r²SCAN predicts that ZrPdNiGa (space group F-43m) has an E_f of -0.6 eV atom⁻¹.
r²SCAN gives FeSi-type rhenium monosilicide an E_f of -0.3 eV atom⁻¹. Measurements on it find a formation enthalpy of -42.6 kJ/mol, or -0.221 eV/atom (298 K).
r2SCAN+SOC predicts that Ag3BiTe4 (space group I4/mmm) has an E_f of 0.0 eV atom⁻¹.
PBEsol predicts that AgAlSe2 (space group P-4m2) has an E_f of -0.5 eV atom⁻¹.
MACE-MPA-0 (machine-learned potential) gives CsScO2 (space group P6_3/mmc) an E_f of -2.7 eV atom⁻¹.
vdW-DF2 gives SrHgO2 (space group P6_3/mmc) an E_f of -1.9 eV atom⁻¹.
RPA@r2SCAN gives Cu2Al3 (space group P-3m1) an E_f of -0.2 eV atom⁻¹.
LDA predicts that Hf2WAg (space group P4/mmm) has an E_f of -0.1 eV atom⁻¹.
HSE06 gives Pd7Fe (space group Fm-3m) an E_f of -0.2 eV atom⁻¹.
HSE06 gives ordered In0.4Al0.6As0.2Sb0.8 (space group R3m) an E_f of -0.3 eV atom⁻¹.
RPA@PBEsol gives ZrRuCoAl (space group F-43m) (remark: doubtful: it includes the strain energy of another functional's geometry) an E_f of -0.6 eV atom⁻¹.
HSE06 predicts that AgRhTe2 (space group R-3m) (remark: doubtful: it includes the strain energy of another functional's geometry) has an E_f of -0.4 eV atom⁻¹.
PBEsol gives FrTl2TaO4 (space group I-42m) an E_f of -1.8 eV atom⁻¹.
LDA gives RuPt3 (space group Pm-3m) an E_f of 0.1 eV atom⁻¹.
AM05 predicts that Zn6TeS4Se (space group Cm) (remark: doubtful: it includes the strain energy of another functional's geometry) has an E_f of -0.7 eV atom⁻¹.
HSE06 gives SZO (space group R-3c) an E_f of -3.5 eV atom⁻¹. In experiments on SrZrO3 (Pnma), the formation enthalpy is -1778.2 kJ/mol, or -3.686 eV/atom (298 K).
rSCAN gives Ga5AlAs2Sb4 (space group P3m1) (remark: doubtful: it includes the strain energy of another functional's geometry) an E_f of -0.3 eV atom⁻¹.
SG4 gives Zr6Ag3Al2In (space group Cmmm) an E_f of -0.3 eV atom⁻¹.
r2SCAN+D3(BJ) predicts that LuAgOS (space group Cmme) has an E_f of -2.2 eV atom⁻¹.
mBEEF predicts that Au4Zn2Al (space group I4/mmm) (remark: doubtful: it includes the strain energy of another functional's geometry) has an E_f of -0.3 eV atom⁻¹.
SevenNet-l3i5 (machine-learned potential) predicts that HfWTi2Si4 (space group Pmm2) has an E_f of -0.4 eV atom⁻¹.
PBEsol gives InGa6P7 (space group R3m) an E_f of -0.4 eV atom⁻¹.
MACE-MPA-0 (machine-learned potential) gives ordered ZrZnAgIn0.5Al0.5 (space group P-4m2) an E_f of -0.1 eV atom⁻¹.
LDA gives LiSrCuF6 (space group P312) an E_f of -3.0 eV atom⁻¹.
MS1 predicts that BaSrOsH6 (space group F-43m) has an E_f of -0.6 eV atom⁻¹.
WC predicts that AgAuSn (space group R-3m) (remark: doubtful: it includes the strain energy of another functional's geometry) has an E_f of -0.1 eV atom⁻¹.
PET-OMat-S (machine-learned potential) gives Pb5C3Ge2 (space group I-4m2) an E_f of 1.1 eV atom⁻¹.
r²SCAN predicts that LuScSi (space group I4/mmm) has an E_f of -0.7 eV atom⁻¹.
r²SCAN predicts that GeNb3C3Sn (space group Amm2) has an E_f of 0.3 eV atom⁻¹.
PBEsol predicts that ordered Ga0.4Sc0.6N (space group R3m) has an E_f of -1.2 eV atom⁻¹.
r²SCAN predicts that ZrTaW2Si2 (space group Fmm2) has an E_f of -0.4 eV atom⁻¹.
r2SCAN+SOC gives Sr2AgAu3Al6 (space group P-6m2) (remark: doubtful: it includes the strain energy of another functional's geometry) an E_f of -0.5 eV atom⁻¹.